Formula	Case	Method	Remark	NQCC C_Q for ¹⁷O [MHz]
amorphous InGaZnO4 of low density (4.75 g/cm³)	O atom (bonded to 1 In and 2 Zn; 3.43 Å from the defect) at an O vacancy (charge 0; the missing O was bonded to 1 In, 1 Ga and 1 Zn; nearest metals In at 1.5 Å, Zn at 1.7 Å, Ga at 2.7 Å, Zn at 2.9 Å and Zn at 3.5 Å)	HSE06 on r2SCAN geometries	such values missed their lab check; a learned potential made the glass; includes a lasting rearrangement of the glass; the sign means little, as η is near 1	4.92